Calculated properties

With HSE06, we obtain for a S atom occupying a N lattice site (S_N) in In3NAsSb (space group Imm2) (1 in 5) a D(E) averaged from about 0.4 eV below to about 0.4 eV above EF of 0.118 states/eV per atom. With PET-MAD-S 1.6 (machine-learned potential), we obtain for neutral N in an interstitial position (N_i) in Al4In3AuBa2 (space group P-4m2) (30-atom cell, from the pure elements) a formation energy of -0.61 eV. Calculations on Ag3PtNiY3 (space group P-62c) with TM yield a calculated band gap of 0.00 eV. Calculations on a neutral vacancy on the Si sublattice (V_Si) (next to 4 Si) in ordered Ge0.375Si0.625 (space group I-42m) (64-atom cell, Ge-rich) with r²SCAN (remark: doubtful) yield a formation energy of 4.07 eV. With r²SCAN, we obtain for a slab model of the (0001) surface of Al2Ti6O (about 9 Å thick (on the ordered crystal's own axes), with Hf for the outermost Ti) a D(E) averaged from about 0.2 eV below to about 0.2 eV above EF of 1.000 states/eV per atom. With r²SCAN, we obtain for Ca substituting for Sn in pyrite-type SnO2 (space group Pa-3) (1 in 16) a ΔE_sub of 1.51 eV. With PET-OMat-S+D3(BJ) (machine-learned potential), we obtain for GdKTe4(100) (space group P4/nbm) (10.1 Å film) a γ_surf of 0.59 J/m². Calculations on FeLiO3(100) (space group Pnna) (9.5 Å film) with GGA-PBEsol (remark: not the ground state) yield a work function φ of 6.53 eV. Calculations on a Fe atom occupying an Ag lattice site (Fe_Ag) in orthorhombic AgCNS (space group Pnnm) (1 in 8) with GGA-PBEsol yield a net magnetic moment of the simulation cell (spin only) of 3 μB and a largest atomic spin magnetic moment of 2.340 μB. With GGA-PBEsol, we obtain for Hf3Sb (space group P1) a D(E) averaged from about 0.4 eV below to about 0.4 eV above EF of 0.705 states/eV per atom. With vdW-DF-cx, we obtain for Sc4BiS3 (space group Pmmm) (remark: doubtful: it includes the strain energy of another functional's geometry) a heat of formation of -1.76 eV atom⁻¹. With vdW-DF2, we obtain for neutral antisite P on the Mo sublattice (P_Mo) (next to 5 As and 3 P) in ordered MoP0.75As1.25 (space group Cm) (36-atom cell) a D(E) averaged from about 0.4 eV below to about 0.4 eV above EF of 0.363 states/eV per atom. With HSE06+D3(BJ), we obtain for a neutral Se vacancy (site 1 of 3) in TiPtSe3Te (space group P3m1) (24-atom cell, from the pure elements) (remark: doubtful: it includes the strain energy of another functional's geometry) a formation energy of 2.92 eV. Calculations on Ni5Co4 (space group I4/mmm) with SOGGA (remark: doubtful: it includes the strain energy of another functional's geometry) yield a heat of formation of 0.00 eV atom⁻¹. With MACE-MPA-0+D3(BJ) (machine-learned potential), we obtain for an Al atom occupying a Ge lattice site (Al_Ge) (next to 6 Se) in ordered Sn0.5Ge0.5S0.25Se1.75 (space group P1) (1 in 4) a ΔE_sub of -1.34 eV. Calculations on In substituting for Si in Hf2GeSiO8 (space group Cmm2) (1 in 4) with HSE06 yield a calculated widest DOS gap near the Fermi level EF of 4.363 eV and a calculated occupied-unoccupied gap of 0.000 eV. Calculations on Pd3Tl2Se4 (space group Fmmm) with r²SCAN yield a lattice parameter a of 6.260 Å, a unit-cell parameter b of 11.34 Å, a c of 12.54 Å, a D_calc of 7.795 g cm⁻³, an average distance from each atom to its closest neighbor of 2.682 Å and a shortest nearest-neighbor distance of 2.467 Å. With r²SCAN, we obtain for a Re atom occupying a Ca lattice site (Re_Ca) in titanite-type CaGe2O5 (space group C2/c) (25% Re) (remark: doubtful: the result may have an error that comes from the set-up or the analysis) a largest atomic spin magnetic moment of 1.800 μB. With EAM (force field), we obtain for Al8Cu (space group I4/mmm) a K0 of 106 GPa. Calculations on a neutral vacancy on the S sublattice (V_S) in Zn2Rb2OS2 (space group C2/m) (28-atom cell) with r²SCAN yield an average outward movement of the atoms coordinating the defect site of -0.218 Å and a largest host-atom relaxation distance of 0.323 Å. With GGA-PBEsol, we obtain for SnMnCs2Te4(001) (space group Fddd) (12.7 Å film) a γ_surf of 0.11 J/m². With PBEsol+U+D3, we obtain for CuSr2O2Br(11-20) (space group R-3m) (8.0 Å film) (remark: doubtful: it includes the strain energy of another functional's geometry) a γ_surf of 0.91 J/m². Calculations on CrCsTe2 (space group R-3m) with GGA-PBEsol yield a net spin moment of 0.75 μB/atom. Calculations on CrMgRbF6(11-20) (space group P312) (5.2 Å film) with r2SCAN+rVV10 yield an ionization energy of 6.57 eV. With EAM (force field), we obtain for CuPtPd5Co4Fe (space group Pm) a K0 of 188 GPa. With HSE12s, we obtain for In4MgSr5(110) (space group P4/mmm) (8.6 Å film) a calculated band gap of 0.00 eV. Calculations on a neutral vacancy on the Co sublattice (V_Co) (next to 6 Co and 6 Ni) in Ni3PtCo2 (space group C2/m) (36-atom cell, from the pure elements) with MACE-MPA-0 (machine-learned potential) yield a formation energy of 1.42 eV. Calculations on a neutral Te interstitial (Te_i) in AlGa4CuTe8 (space group P-42m) (28-atom cell, from the pure elements) with PET-OMAD-S+D3(BJ) (machine-learned potential) yield a formation energy of 2.19 eV. Calculations on Ga2Rh4Mg5 (space group P-1) with PET-OMat-S (machine-learned potential) yield a lowest zone-center optical phonon frequency (negative if imaginary) of 28.37 1/cm. With HSE06, we obtain for neutral antisite Pt on the Se sublattice (Pt_Se) in PtHfS2Se2 (space group P-3m1) (24-atom cell, from the pure elements) (remark: doubtful: it includes the strain energy of another functional's geometry) a formation energy of 1.54 eV. With r²SCAN, we obtain for a neutral vacancy on the Ga sublattice (V_Ga) in GaPtZr (space group P6_3/mmc) (36-atom cell) an average outward movement of the atoms coordinating the defect site of 0.092 Å and a largest host-atom relaxation distance of 0.214 Å. With HSE06, we obtain for a slab model of the (110) surface of Ga2IrSc (about 8 Å thick (on the ordered crystal's own axes)) a D(E) averaged from about 0.2 eV below to about 0.2 eV above EF of 0.478 states/eV per atom.